{"formula": "O vacancy near the SiO2/strained-Si0.75Ge0.25(001) interface, strain set by Si", "case": "site in the amorphous SiO2 film, 2.1 Å off interface 2, CN = 2 (Si)", "xc": "DFT-r2SCAN", "remark": "one site in one model; shallow levels aren't counted", "stable charge across the gap of Si0.75Ge0.25 [e]": 0.00}
{"formula": "scission of surface-bound SiI2CH2CHCH2 into surface-bound CH2CHCH2 and SiI2 on the Ni/Si termination of NiSi(111)", "xc": "harmonic transition-state theory on rev-vdW-DF2", "remark": "this method missed its lab check on barriers; the surface itself rearranges; a bond is so stretched that an adsorbate may be little more than its pieces; no saddle was found on the path", "log10 of the backward rate constant in s⁻¹ (300 °C, per site at unit coverages)": -2.2}
{"formula": "cerium-doped HfO2, monoclinic P21/c polymorph, 6.25% cation-site doping", "case": "epitaxial constraint: polar phase (001), biaxial strain -1%, orientation of lowest energy for this phase, 1 SQS, Hf30Ce2O64", "xc": "DFT-PBEsol", "remark": "not checked against measurements", "energy relative to the polar Pca21 film [meV per formula unit]": -35.5}
{"formula": "α-PdCl2(110)", "case": "reaction Pd* + 2 Cl* + Hacac(g) → Pd vacancy + PdCl(acac)(g) + HCl(g) at a top Pd atom (originally bonded to 4 Cl), 1.55 nm² surface cell", "xc": "rev-vdW-DF2//r2SCAN+rVV10", "remark": "r2SCAN+rVV10 missed its lab check on which materials etch", "overall reaction energy per atom removed [eV]": 4.09}